{"compound": "Cu (111), bare", "system": "reaction C12H28NSi* + H2O → SiMe2(nOct)(NMe2) + OH* at a full inhibitor layer of (dimethylamino)dimethyl(octyl)silane (bound by SiMe2(nOct)(NMe2) → SiC12H28N* + ½ H2; 1.3 per nm²), 1.48 nm² supercell, gas pressure 10 Pa", "method": "transition-state theory on rev-vdW-DF2//r²SCAN+rVV10", "remark": "r2SCAN+rVV10 missed its lab check on layers' densities and losses", "Arrhenius activation energy of desorption of the gaseous product (250 °C) [eV]": 1.37, "log10 of the rate constant of desorption of the gaseous product in s⁻¹ (250 °C)": 6.3}
{"compound": "Ru (0001), bare", "system": "reaction Ta(NtBu)(NMe2)3 → C10H26N4Ta* + H* (by C-H scission; Ta(NtBu)(NMe2)3 = (tert-butylimido)tris(dimethylamido)tantalum) at a full inhibitor layer of butanethiol (bound by BuSH → C4H9S* + ½ H2; 5.7 per nm²), less one molecule per cell,, 1.57 nm² periodic slab model", "method": "optB88-vdW//r²SCAN+rVV10", "remark": "not checked against measurements; an unconfirmed saddle", "transition-state energy (relative to the separated reactants) [eV]": 1.47, "activation barrier (from the adsorbed state) [eV]": 2.50, "shift of the transition-state energy by the inhibitor (inhibited less uninhibited surface, each at its best site) [eV]": 4.14}
{"compound": "amorphous TiO2 with 4.1 OH per nm²", "system": "reaction Ru(acac)2(CO)2 → Ru(acac)(CO)2* + acac* (Ru(acac)2(CO)2 = bis(acetylacetonato)dicarbonylruthenium), 1.46 nm² cell", "method": "ωB97M-V//r²SCAN+rVV10", "remark": "r2SCAN+rVV10 missed its lab check on barriers; a lower, reacted state exists; one patch of a glass that a learned potential made; the saddle may be that of another motion", "activation barrier (from the adsorbed state) [eV]": 0.59}
{"compound": "clean distorted cubic-phase TaN(100)", "system": "reaction butanal → C4H7O* + H* (by C-H scission, on the surface's metal atoms), 1.54 nm² supercell, gas pressure 10 Pa", "method": "transition-state theory on rev-vdW-DF2//r²SCAN+rVV10", "remark": "this method missed its lab check on sticking probabilities; a bond of the adsorbed molecule is much longer than in the gas; a lower path may exist; a structure isn't fully relaxed; its electronic state is in doubt; the ideal slab's distortion is peculiar to this cell; with estimated vibrations", "Arrhenius activation energy of the reaction from the adsorbed state (250 °C) [eV]": 0.97, "log10 of the rate constant of the reaction from the adsorbed state in s⁻¹ (250 °C)": 5.0}